First-principles data

With LAK on r2SCAN geometries, we obtain for a Ga atom (neighbours O at 1.85, 1.87, 1.89, 1.97 and 2.12 Å; nearest metal Ga at 3.00 Å; 4.21 Å from the defect) at an O vacancy holding one H (charge 0; as H on metal; the missing O was bonded to 2 Ga; nearest metals Ga at 1.2 Å, Ga at 2.2 Å, Ga at 3.2 Å, Ga at 3.5 Å and Ga at 3.5 Å) in am-Ga₂O₃ (remark: not checked against measurements; a learned potential made the glass; the isotropic part lacks core polarization; this form is never the stable one in HSE06) an isotropic hyperfine coupling a_iso of gallium-69 of 20.8 MHz, a smallest-magnitude principal value of the ⁶⁹Ga hyperfine tensor of 19.4 MHz, a ⁶⁹Ga hyperfine tensor eigenvalue of second-largest magnitude of 19.9 MHz and a largest-magnitude principal component of the gallium-69 hyperfine interaction of 23.2 MHz.